{"formula": "BaCaFe4O7", "sg": "Cc", "xc": "r2SCAN+U", "electron effective mass along the c axis [m_0]": 9.3}
{"formula": "GeSSe2Tl2", "sg": "C2/m", "xc": "r2SCAN+rVV10", "electron mass 7° off the c-axis [m_0]": 0.28, "me* at 7° from the (100) plane normal [m_0]": 0.84, "electron mass parallel to the b-axis [m_0]": 0.92}
{"formula": "C3H7NO2S", "sg": "P21/c", "xc": "r2SCAN+rVV10", "electron mass parallel to the b-axis [m_0]": 2.4, "electron mass 8° off the c-axis [m_0]": 2.9, "me* at 8° from the (100) plane normal [m_0]": 16}
{"formula": "Ce3Rb4Se8U", "sg": "R-3m", "xc": "r2SCAN+rVV10", "me* (∥ ab) [m_0]": 9.6, "electron effective mass along the c axis [m_0]": 6.3}
{"formula": "La6RhCl11", "sg": "C2/m", "xc": "r2SCAN+rVV10", "electron mass 6° off the c-axis [m_0]": 2.7, "me* at 6° from the (100) plane normal [m_0]": 9.4, "electron mass parallel to the b-axis [m_0]": 31}
{"formula": "C6H6ClN", "sg": "P21/c", "xc": "r2SCAN+rVV10", "electron mass parallel to the b-axis [m_0]": 5.2, "electron effective mass at 17° from [101] [m_0]": 5.6, "me* along [10−1] [m_0]": 29}
{"formula": "C2H10CdCl4N2", "sg": "P21/c", "xc": "r2SCAN+rVV10", "electron mass 9° off the c-axis [m_0]": 0.55, "electron mass parallel to the b-axis [m_0]": 0.57, "me* at 9° from the (100) plane normal [m_0]": 0.72}
{"formula": "C6Cs3N6NaRe6Se8", "sg": "Pmn21", "xc": "r2SCAN meta-GGA", "electron mass parallel to the b-axis [m_0]": 2.2, "electron effective mass along the c axis [m_0]": 7.4, "electron effective mass along a [m_0]": 12}